Computed values

We ran RPBE//rev-vdW-DF2 on the reaction Rh(CO)2* → Rh(CO)* + CO* on Al/Rh-terminated RhAl(110) and found that its activation barrier from the adsorbed reactant is 0.62 eV.